compound; space group; theory; mean free path of electrons at 300 K in r2SCAN [nm]
YHg; Pm-3m; phonons alone in r²SCAN, at 300 K; 4.6
C2 Hf2 In1 Ta1; P63/mmc; phonons alone in r²SCAN, at 300 K; 13.1
Na2N2F; R-3m; phonons alone in r²SCAN, at 300 K; 6.3
Cu2 Ru1 Zn5; I4/mmm; phonons alone in r²SCAN, at 300 K; 7.8
HfTiN2; P4/mmm; phonons alone in r²SCAN, at 300 K; 3.0
Li2Cu7Ga3; I4/mmm; phonons alone in r²SCAN, at 300 K; 12.4
N5 Sc4 Ta1; C2/m; phonons alone in r²SCAN, at 300 K; 9.3
Al1 B2 Ti2; P-6m2; phonons alone in r²SCAN, at 300 K; 12.9